strained cells' stresses (r²SCAN) gives kesterite ZnAg2GeS4 (I-4, #82) a longitudinal elastic constant c_l (input to AMSET) of 90 GPa. r2SCAN meta-GGA gives Mn2Ba4O7 (Cmce, #64) a ρ of 6.08 g cm⁻³, an energy relative to competing phases of -33 meV atom⁻¹ and a cohesive energy of 5.33 eV/atom. HSE06 hybrid DFT gives TiSc2O5 (Cm, #8) a computed minimum vertical gap between the valence and conduction bands of 5.12 eV. DFT (PBEsol) predicts that Ni4CoFe (C2/m, #12) has a smallest principal value of the phonon-limited resistivity tensor at room temperature of 2.02 μΩ cm, an average phonon-limited current spin polarization of 90 %, an absolute value of the average spin polarisation of the phonon-limited current of 90 % and a largest phonon-limited transport spin polarisation along any direction of 94 %. r²SCAN+U predicts that Li2VO2 (P-3m1) has a B_0 of 123 GPa. r2SCAN meta-GGA gives the (100) surface of FeAlN2 (P-4m2) a surface energy γ of 2.1 J m-2. HSE06 with spin-orbit coupling where it matters, averaged at 300 K gives Sn2InBr5 (I4/mcm, #140) (carriers: holes) a direction-averaged hole mass from HSE06 of 1.03 m_0. r²SCAN+rVV10 gives Ba6CoIn2Ta3O18 (R-3m) a formation energy of -3.0 eV/atom. r²SCAN+rVV10 predicts that Sn2O3 (R-3) has a net spin moment of 0.0 μB/atom. r2SCAN meta-GGA predicts that AlMgSiP3 (C2221, #20) has a net spin moment of 0.0 μB/atom. DFT (PBEsol) predicts that the (110) surface of Ru2NbTi (Fm-3m, #225) has a workfunction of 4.5 eV. r²SCAN+U predicts that Ni3K4F10 (I4/mmm, #139) has a net spin moment of 0.0 μB/atom.